First-principles data

Within r2SCAN+D4, ScSbS₃ (P2₁/m) is found to have an energy barrier for interlayer sliding of 1.13 meV/Å².
Within r2SCAN+U+rVV10, Pb2Mn3O8 (C2/m) is found to have a shear modulus of elasticity of 39 GPa and a modulus of elasticity in tension of 101 GPa.
Within r²SCAN, scheelite-type sodium cerium molybdate (I-4) is found to have a compression modulus of 72 GPa.
Mg2HgTe3 (I-4m2) was studied in r²SCAN, where its compression modulus equals 38 GPa.
Within r2SCAN+rVV10, Ho₆FeBi₂ (P-62m) is found to have a Wulff shape elongation of 1.19, an ECS flatness of 1, a fractional area of the dominant set of symmetry-equivalent faces on the Wulff polyhedron of 32 %, a weighted surface energy of the Wulff shape of 1.15 J/m2, a formation energy of a 5 nm nanoparticle of -0.277 eV per atom and a sphericity of the Wulff shape of 0.96.
The (110) surface plane of YNb₂Ga₄ (I4/mmm) was studied in the study of adsorption in HSE06+D4 (starting from r2SCAN's structures), where its N adsorption energy (HSE06+D4) equals -1.68 eV.
Within r²SCAN, Hf₄BC₃ (Pm-3m) is found to have a formation energy per atom of -0.93 eV per atom.
Within HSE, Ba8Zr3Sb4O24 (I4/mmm) is found to have a smallest vertical energy difference, up to 5 eV, between the electron band and the next band near the conduction band edge in HSE06 of 0.57 eV.
Within r²SCAN, Ca₂ScO₃ (Immm) is found to have a cell volume per atom of 12.6 Å³/atom.
Within r²SCAN, the (110) surface of Zr2Ru5SiB2 (P4/mbm) is found to have a workfunction of 4.39 eV.
molybdenum pentoxide (Mo₂O₅) (I-4) was studied in HSE, where its calculated electronic band gap equals 0.00 eV.
MnNi₃Ga (C2/c) was studied in r²SCAN, where its compression modulus equals 174 GPa.
Within r²SCAN, Pd₇InGe₂ (I4/mmm) is found to have a shear modulus of elasticity of 49 GPa and a modulus of elasticity in tension of 133 GPa.
Ba₅Ag₂Au₂ (Cmce) was studied in r²SCAN, where its total magnetic moment per atom equals 0.00 μB/atom.
The (100) surface plane of La₅Pb₂As (Pbam) was studied in r2SCAN+rVV10, where its surface energy σ equals 0.95 J/m2.
Within the study of doping limits (r2SCAN+rVV10, against HSE06's band edges), Rb₂PdP₂ (Cmcm) is found to have a CBM energy minus n-type Fermi-level pinning energy of -0.449 eV and a p-type doping limit above the VBM of -0.62 eV.
Within r²SCAN, the (10-11) surface plane of Zr₄O (R-3) is found to have a workfunction of 3.25 eV.
Within HSE06 without dispersion (on r2SCAN+D4's structures), Sb₂Se₂S (R-3m) (scheme: MBD-FI, parts: layers) is found to have an exfoliation energy E_exf at the HSE06 level with no vdW term of -0.5 meV/Å².
Ba7SnW16O48 (Cm) was studied in r2SCAN+U, where its compression modulus equals 80 GPa.
The (001) surface of epsilon-Cu3Sb (Pmmn) was studied in BEEF-vdW, on RPBE's structures, where its E_ads(H) from BEEF-vdW equals -0.10 eV, its ΔE_OOH* (BEEF-vdW) equals 3.59 eV and its BEEF-vdW adsorption energy difference E_ads(H) − E_ads(OOH) equals -3.69 eV.
Mg4Hg11CrS16 (I-42m) was studied in r2SCAN+rVV10, where its shear modulus of elasticity equals 14 GPa and its modulus of elasticity in tension equals 40 GPa.
Si53As (F-43m) was studied in HSE, where its calculated electronic band gap equals 0.00 eV.
Within r²SCAN, Cu₂GeTeS₂ (Cmc2₁) is found to have a compression modulus of 70 GPa.
Within r²SCAN, Pt₂Ag (P-3m1) is found to have a volumetric mass density of 17.48 g cm⁻³, a decomposition energy ΔE_d (compound minus competing phases) of 34 meV per atom, a cohesive energy of 4.75 eV per atom and a density of states at the Fermi energy of 0.94 per eV per atom.